crystal	system	theory	remark	result
gas-phase reaction HfCl3(OEt) → HfHCl3 + MeCHO	-	ωB97M-V//PBE0-D3(BJ)	not checked against measurements	heat of reaction at 298 K (ΔH, negative if exothermic) 262.8 kJ mol⁻¹; ΔG$_{r}$ at 298 K and 1 bar 215 kJ mol⁻¹; ΔG$_{r}$ at 500 K and 1 bar 179 kJ mol⁻¹; ΔG$_{r}$ at 700 K and 1 bar 144 kJ mol⁻¹
H-containing amorphous SiOCN (11 at.% H, simulated as Si$_{40}$O$_{40}$N$_{18}$C$_{10}$H$_{14}$)	one Ar atom, at one cell's bottleneck, in a ring of 8 Si, 1 C, 2 N and 5 O atoms, centred 2.12 Å from the nearest atom of the undisturbed glass, closest contact Ar to H 2.34 Å, at the transition state	r2SCAN+rVV10	the glass is a bond-switching model	Bader topological charge of Ar -0.01 e; maximum atomic displacement of the glass 0.27 angstrom; strain energy of the glass network 0.14 eV
Σ53 (6-41)[11-2] symmetric tilt grain boundary in bcc Ta	-	r2SCAN + Landauer transport	this method missed its lab check; may depend on the cell's size	specific resistance 1.11 fΩ m²; average electron reflection coefficient 65.8 %; Landauer conductance per unit cross-sectional area 0.5903 ×10¹⁵ S/m²
clean Mo(110)	MoO2Cl2 adsorbed on a full inhibitor layer of butylamine (bound by BuNH2 → C4H10N* + ½ H2; 5.9 per nm²), less one molecule per cell,, 1.54 nm² cell, gas at 10 Pa	transition-state theory on r2SCAN+rVV10	not checked against measurements; it binds more strongly between the inhibitors; the adsorbed precursor is ionized, so this holds only at about one per cell; with estimated vibrations	log10 θ$_{mol}$,eq (fractional, non-reactive) at 400 °C -6.0